r²SCAN+D3(BJ) predicts that a neutral hafnium monovacancy (site 3 of 3) in trigonal Hf₃TaS₇Se (P3m1) (36-atom cell, from the pure elements) has a formation enthalpy of 7.73 eV.

MACE-MPA-0 (machine-learned potential) gives a neutral Hf-on-Fe antisite in HfFe4Pd (F-43m) (24-atom cell, from the pure elements) a formation enthalpy of 0.83 eV.

r²SCAN predicts that a neutral sulfur monovacancy (site 5 of 6) in rhombohedral ordered Cd₀.₆₂₅Zn₀.₃₇₅S₀.₇₅Te₀.₂₅ (R3m) (48-atom cell, from the pure elements) has a formation enthalpy of 2.85 eV.

MACE-MPA-0 (machine-learned potential) gives a neutral N vacancy (next to 3 Ge and 1 Sn) in SnGe4SiN8 (F-43m) (28-atom cell, from the pure elements) a formation enthalpy of 1.22 eV.

DFT-LDA gives a neutral Li interstitial in Ga8N3P3Sb2 (Pm) (32-atom cell, from the pure elements) (remark: doubtful: it includes the strain energy of another functional's geometry) a formation enthalpy of -1.00 eV.

GGA-PBEsol gives a neutral native manganese interstitial in trigonal SrMnTeO₆ (P312) (27-atom cell, from the pure elements) a formation enthalpy of 1.68 eV.

HSE predicts that a neutral nickel antisite on the gallium site (site 3 of 3) in tetragonal Ca₂Ni₃CuGa₄ (P4̄m2) (30-atom cell, from the pure elements) (remark: doubtful: it includes the strain energy of another functional's geometry) has a formation enthalpy of 1.26 eV.

r²SCAN predicts that a neutral Ba vacancy in BaNi2Ga2 (Cmcm) (30-atom cell, from the pure elements) has a formation enthalpy of 3.31 eV.

r²SCAN gives a neutral molybdenum monovacancy in trigonal TaMoS₃Se (P3̄m1) (36-atom cell, from the pure elements) (remark: doubtful: it includes the strain energy of another functional's geometry) a formation enthalpy of 5.95 eV.

r²SCAN predicts that a neutral Ag-on-Al antisite (site 1 of 2) in Ag2Al (P-62m) (27-atom cell, Al-rich) (remark: doubtful) has a formation enthalpy of 0.02 eV.

r²SCAN predicts that a neutral interstitial lithium atom in hexagonal LaH₃O₃ (28-atom cell, from the pure elements) has a formation enthalpy of 0.68 eV.

DFT-LDA predicts that a neutral mercury monovacancy (site 1 of 3) in orthorhombic ordered HgSe₀.₇₅Te₀.₂₅ (Pmn2₁) (32-atom cell, from the pure elements) (remark: doubtful) has a formation enthalpy of 2.25 eV.